Calculated properties

According to HSE12, a freestanding sheet of 1T-CaI2 (1 layer thick) has an electron affinity of 2.23 eV.

According to HSE06, AlAs3In2(110) in Cmc2_1, #36 (film thickness 12.4 Å) has an electron affinity of 3.80 eV.

At the BEEF-vdW level, BaCu2Te2(010) in Pnma, #62 (film thickness 8.8 Å) shows an electron affinity of 3.08 eV.

At the r2SCAN level, Be2MgSe3(010) in Cc, #9 (film thickness 11.5 Å) shows an electron affinity of 2.71 eV.

According to r2SCAN, a (100)-oriented film of HfO2 (roughly 7 angstroms thick) has an electron affinity of 1.78 eV.

According to BEEF-vdW, a sheet of Cu2ZrS3 in P21/m (2 layers) (remark: doubtful: the cells may differ in a second way, such as a distortion that only some of them made, so their differences needn't come from the stated change) has an electron affinity of 4.77 eV.

At the vdW-DF2 level, the (001) surface of Mg2GeO4 in Fddd (10.8 Å film) shows an electron affinity of 4.27 eV.

At the SCAN+rVV10 level, scheelite-type BiF4Li(101) (film thickness 9.6 Å) shows an electron affinity of 1.99 eV.

At the PBEsol level, alpha-AgO3V(001) in C2/c, #15 (film thickness 10.6 Å) shows an electron affinity of 5.18 eV.

At the PBEsol level, ordered AgIn0.5Ga0.5Te2(100) in I-42m, #121 (film thickness 9.4 Å) shows an electron affinity of 4.15 eV.

At the LDA level, Ag2KO4V(100) in I-42m, #121 (film thickness 11.6 Å) shows an electron affinity of 4.60 eV.

According to HSE06, the (010) surface of Cu2ZnSiS3Se in Cm (11.1 Å film) has an electron affinity of 3.63 eV.

According to MS0, PtSSn(100) in Pca2_1, #29 (film thickness 9.2 Å) has an electron affinity of 4.52 eV.

At the HSE06 level, Ba2LaO6Rh(110) in Fm-3m, #225 (film thickness 6.0 Å) shows an electron affinity of 2.80 eV.

According to HSE06, the (100) surface of Na4GaI5 in C2/m (19.7 Å film) has an electron affinity of 1.97 eV.

At the HSE12s+SOC level, a sheet of Sn3S3Se2Te in Cm (1 layer) (remark: doubtful) shows an electron affinity of 5.40 eV.

According to HSE06, a freestanding sheet of BrCoS in C2/m, #12 (2 monolayers) has an electron affinity of 4.49 eV.

According to HSE06, Ag2BaHfSe4(001) in I222, #23 (film thickness 8.5 Å) has an electron affinity of 3.42 eV.

At the r2SCAN level, As2O6Ra(10-11) in P-31m, #162 (film thickness 3.5 Å) shows an electron affinity of 2.51 eV.

At the r2SCAN level, In6PSb5(110) in C2/m, #12 (film thickness 7.9 Å) shows an electron affinity of 4.02 eV.

According to HSE06, the (010) surface of Pb6Se5 in C2/m (6.3 Å film) (remark: doubtful: this k-mesh is coarse for a metal) has an electron affinity of 4.76 eV.

According to r²SCAN+rVV10, La2O7Ti2(110) in C2/m, #12 (film thickness 11.6 Å) has an electron affinity of 1.88 eV.

At the PBEsol level, O3VZn(010) in Cmcm, #63 (film thickness 20.3 Å) shows an electron affinity of 4.68 eV.

At the HISS level, the (001) surface of Ca3TaN3 in Cmcm (5.1 Å film) shows an electron affinity of 1.78 eV.